| Crystal | Space group | System | Functional | Remark | Specific surface energy [J m-2] |
|---|---|---|---|---|---|
| lanthanum tantalum oxide LaTa2O6 | C2/m | (20-1) facet | r2SCAN meta-GGA | - | 0.87 |
| strontium dinitrate | Pa-3 | (100) facet | r²SCAN+rVV10 | - | 0.39 |
| intermetallic Rh5Cu | P4/mmm | (102) facet | r2SCAN meta-GGA | - | 2.31 |
| nickel manganese thorium nitride Ni2Mn2Th5N9 | Immm | (110) facet | r²SCAN+rVV10 | - | 1.81 |
| lithium beryllium zinc phosphide Li24BeZn7P4 | P3m1 | (10-10) facet | r2SCAN meta-GGA | perhaps lowered by a distortion | 0.73 |
| intermetallic Hf4CuAu3 | Pmm2 | (210) facet | DFT (PBEsol) | - | 1.90 |
| molybdenum technetium carbide Mo2Tc2C3 | P6_3/mmc | (10-10) facet | r2SCAN meta-GGA | - | 3.28 |
| intermetallic Ta5Ga2Sn | Fmmm | (111) facet | r2SCAN meta-GGA | - | 2.01 |
| hafnium tungsten oxide HfW2O6 | Pbcn | (210) facet | r2SCAN meta-GGA | perhaps lowered by a distortion | 0.90 |
| Ca3Cd2As2Se2 | R-3m | (10-17) facet | r²SCAN+rVV10 | - | 0.57 |
| Ca3Cu2Al2O5S2 | I4/mmm | (101) facet | r2SCAN meta-GGA | - | 1.16 |
| Sr2MgTeO6 | C2/m | (112) surface | r2SCAN meta-GGA | - | 1.36 |
| copper platinum oxide Cu6PtO8 | P-1 | (101) facet | r2SCAN meta-GGA | - | 0.99 |
| Al2SiSe | R32 | (0001) facet | r2SCAN meta-GGA | may be polar | 0.55 |
| intermetallic La2CuAl3 | P6/mmm | (11-21) facet | r2SCAN meta-GGA | - | 1.06 |
| TiO(NO3)2 | I212121 | (110) surface | r²SCAN+U+rVV10 | - | 0.46 |
| scandium hafnium palladium silicide ScHf5Pd16Si7 | P4/mmm | (110) facet | r2SCAN meta-GGA | - | 1.86 |
| La2GeS | R-3m | (10-14) facet | r²SCAN+rVV10 | - | 0.79 |
| Mo6Cd7C4O4 | P-3m1 | (0001) surface | r2SCAN meta-GGA | - | 0.23 |
| intermetallic Ti4CuAu3 | Pmma | (001) facet | r2SCAN meta-GGA | - | 1.66 |
| Cs2(N3)I | P4/mbm | (100) facet | r²SCAN+rVV10 | - | 0.24 |
| Ca3Zr4O4 | P-3m1 | (01-11) surface | r2SCAN meta-GGA | - | 1.41 |
| La8PdTa6MoO32 | P1 | (1-10) facet | r2SCAN meta-GGA | may be polar | 1.18 |
| TiTa2Co2CuInSn2 | Imm2 | (121) facet, NM calculation | r2SCAN meta-GGA | may be polar | 2.19 |
| ZrGe8Si3Se24 | C2 | (110) facet | r²SCAN+rVV10 | perhaps lowered by a distortion | 0.59 |
| hexagonal Li2O2 | P63/mmc | (10-11) surface | r2SCAN meta-GGA | - | 0.89 |
| cesium silver vanadium sulfide Cs2AgVS4 | Fddd | (001) facet | r²SCAN+rVV10 | - | 0.18 |
| Al3O3N | R-3m | (11-20) facet | r2SCAN meta-GGA | - | 2.48 |
| bismuth sulphide | Ia-3 | (110) facet | r²SCAN+rVV10 | - | 0.42 |
| tungsten iron boride W3FeB3 | Cmcm | (010) facet | r2SCAN meta-GGA | - | 3.39 |
| intermetallic Ta2ReFeAl2 | Cmcm | (110) facet | r2SCAN meta-GGA | - | 2.29 |
| intermetallic Pd2Cu3Hg2 | I4mm | (001) facet, differently terminated | r2SCAN meta-GGA | - | 1.03 |